DFT results

[rVV10] W2CrS4Se2 (P3m1, #156): electron effective mass = 1.59 m_0
[r2SCAN meta-GGA] SiSe2O6 (P21/c, #14) (remark: doubtful): electron effective mass = 1.60 m_0
[r2SCAN meta-GGA] Ga5C3N (P63mc, #186): electron effective mass = 0.16 m_0
[r2SCAN meta-GGA] SnPtS2Se2 (Imm2, #44): electron effective mass = 0.41 m_0
[DFT-LDA] YTlGeCl6 (P312): electron effective mass = 1.16 m_0
[r2SCAN meta-GGA] Mg2InNbO6 (R3): electron effective mass = 1.26 m_0
[mTASK] La2SSe2 (Immm, #71): electron effective mass = 0.89 m_0
[DFT (PBEsol)] CaNbNO2 (I4cm, #108) (remark: doubtful): electron effective mass = 0.56 m_0
[r2SCAN+rVV10] Mn3HgTe4 (P1) (remark: doubtful): electron effective mass = 0.62 m_0
[r2SCAN meta-GGA] Rb2TaSBr5 (I4mm) (remark: doubtful): electron effective mass = 1.34 m_0
[optB86b-vdW] Mg2Hg4Se3S3 (P1, #1): electron effective mass = 0.07 m_0
[r2SCAN meta-GGA] AgInSiTe4 (I-4, #82) (remark: doubtful): electron effective mass = 0.30 m_0
[r2SCAN meta-GGA] ordered Cd0.75Zn0.25S0.25Te0.75 (R3m, #160): electron effective mass = 0.11 m_0
[DFT (PBEsol)] AgSr2LaSe4 (P2/m, #10): electron effective mass = 0.47 m_0
[r2SCAN meta-GGA] AgGaGeO4 (I-4, #82): electron effective mass = 0.33 m_0
[r2SCAN meta-GGA] Sc5InN6 (Pmmm) (remark: doubtful): electron effective mass = 0.31 m_0
[r2SCAN meta-GGA] Ag2GaBO4 (I-4, #82): electron effective mass = 0.31 m_0
[MS-B86bl] Rb2InBiIBr5 (P1, #1): electron effective mass = 0.27 m_0
[r2SCAN meta-GGA] La5AuS8 (I-4, #82): electron effective mass = 0.79 m_0
[vdW-DF3-opt2] Sc2O2Se (P-3m1, #164): electron effective mass = 0.76 m_0
[AM05+U] CdZn2S3 (I-4m2): electron effective mass = 0.17 m_0
[r2SCAN+D4] NaH2I (P21/m): electron effective mass = 0.53 m_0
[DFT (PBEsol)] ordered Mg0.5Cd0.5GeP1.5As0.5 (P1, #1): electron effective mass = 0.10 m_0
[AM05] RbLi2Sb (R-3m, #166): electron effective mass = 0.19 m_0
[DFT-LDA] K2NaAg3Sb2 (R-3m): electron effective mass = 0.31 m_0
[TASK] ordered AlP0.8As0.2 (R3m, #160): electron effective mass = 0.32 m_0
[DFT (PBEsol)] CuAgCdSiS2Te2 (C2, #5) (remark: doubtful: the gap is so narrow that the bands may be inverted): electron effective mass = 0.12 m_0
[r2SCAN meta-GGA] In2LuAlSe5S (P1, #1): electron effective mass = 0.15 m_0
[DFT (PBEsol)] BaHfS3 (R-3c, #167): electron effective mass = 0.30 m_0
[DFT (PBEsol)] BeCdSSe (R3m): electron effective mass = 0.15 m_0
[DFT-LDA] CaHgCl2 (R-3m, #166) (remark: doubtful: it relaxed to a cell whose proportions differ from the given one's by over 8%): electron effective mass = 0.45 m_0
[PBEsol+D3] RbAuH2 (R-3m, #166) (remark: doubtful: it relaxed to a cell whose proportions differ from the given one's by over 8%): electron effective mass = 0.56 m_0